First-principles data

[r2SCAN meta-GGA] Au₃Ca₄Zn (Pmm2): density of states at the Fermi level with spin-orbit coupling = 0.56 per eV per atom
[r2SCAN meta-GGA] CaGa₂Pt₃ (P6/mmm): density of states at the Fermi level with spin-orbit coupling = 0.19 per eV per atom
[r2SCAN meta-GGA] NiAs-type CrSb: density of states at the Fermi level with spin-orbit coupling = 0.38 per eV per atom
[r2SCAN meta-GGA] ordered ZrAsTe₀.₅Se₀.₅ (Imm2): density of states at the Fermi level with spin-orbit coupling = 0.06 per eV per atom
[r2SCAN meta-GGA] AcHSn (Cmcm): density of states at the Fermi level with spin-orbit coupling = 0.20 per eV per atom
[r2SCAN meta-GGA] Li₃PuSe₆Ti₂ (C2/m): density of states at the Fermi level with spin-orbit coupling = 0.12 per eV per atom
[r2SCAN meta-GGA] AuNb (Cmme): density of states at the Fermi level with spin-orbit coupling = 0.63 per eV per atom
[r2SCAN meta-GGA] ordered Hf₀.₅Zr₀.₅Zn₂ (F4̄3m): density of states at the Fermi level with spin-orbit coupling = 0.45 per eV per atom, cohesive energy E_c including the spin-orbit interaction = 3.24 eV/atom